First-principles data

Within r²SCAN+rVV10, TiF4 adsorbed on hydroxylated α-quartz SiO2(0001) with 9.7 geminal OH groups per nm² (associative (non-dissociative) adsorption at 0.70 nm⁻²) (remark: this method missed its lab check) is found to have an adsorption energy, defined as E(adsorbate/surface) − E(surface) − E(free adsorbate) of -0.92 eV.